First-principles data

| Crystal | Symmetry | System | Method | Remark | Result |
|---|---|---|---|---|---|
| MgZn7O8 | P3m1 | O vacancy, site 1b at 1/3 2/3 0.88 | hybrid DFT (HSE06) | further charges may be stable | (2+/0) CTL above the VBM 1.63 eV; (2+/0) CTL below the CBM 1.18 eV |
| Cu2HgSiTe2S2 | C2 | Mg substitutional on Cu | r2SCAN with HSE06 band edges | - | (+/0) CTL above the VBM 1.00 eV; donor ionization energy (+/0) 0.01 eV |